CdNaSb in F$\bar{4}$3m, cubic by r²SCAN+rVV10 -> shear modulus 21 GPa, Young's modulus of elasticity 54 GPa
BaAg2Ge2 in I4/mmm by r²SCAN+rVV10 -> shear modulus 37 GPa, Young's modulus of elasticity 94 GPa
hcp TcH by r²SCAN -> shear modulus 221 GPa, Young's modulus of elasticity 536 GPa
CuMnGe in P3m1, trigonal by r²SCAN -> shear modulus 34.6 GPa, Young's modulus of elasticity 92.7 GPa
CuCaP in P6$_{3}$/mmc, hexagonal by r²SCAN+rVV10 -> shear modulus 59 GPa, Young's modulus of elasticity 144 GPa
NaCs$_{2}$SbF$_{6}$ in Fm$\bar{3}$m, cubic by r²SCAN+rVV10 -> shear modulus 22 GPa, Young's modulus of elasticity 55 GPa
VTl$_{2}$CsO$_{4}$ in Imm2, orthorhombic by r²SCAN+rVV10 -> shear modulus 8 GPa, Young's modulus of elasticity 22 GPa
inverse perovskite BaLiF$_{3}$ by r²SCAN -> shear modulus 49 GPa, Young's modulus of elasticity 123 GPa; vs experiment: shear modulus 45.78 GPa (single crystal, 293 K, Hill average of single-crystal constants, ultrasonic pulse)
WVP$_{2}$ in P6$_{3}$/mmc, hexagonal by r²SCAN -> shear modulus 149.6 GPa, Young's modulus of elasticity 364 GPa
rock-salt HoS by GGA-PBE -> shear modulus 44 GPa, Young's modulus of elasticity 115 GPa
Mg$_{2}$BaGe$_{2}$ in I4/mmm, tetragonal by GGA-PBE -> shear modulus 33 GPa, Young's modulus of elasticity 79 GPa
BeMn$_{2}$Si$_{3}$ in I4$_{1}$md, tetragonal by r²SCAN -> shear modulus 190 GPa, Young's modulus of elasticity 443 GPa
hcp Hf by GGA-PBE -> shear modulus 55.9 GPa, Young's modulus of elasticity 143 GPa; vs experiment: shear modulus 56 GPa (hcp), Young's modulus 141 GPa (293 K)
CdRa$_{2}$As$_{2}$ in Ibam, orthorhombic by r²SCAN+rVV10 -> shear modulus 17 GPa, Young's modulus of elasticity 44 GPa
Al$_{2}$TiSi in I$\bar{4}$m2, tetragonal by r²SCAN -> shear modulus 103 GPa, Young's modulus of elasticity 244 GPa
Pt2Si in I4/mmm, no spin by r²SCAN -> shear modulus 75 GPa, Young's modulus of elasticity 203 GPa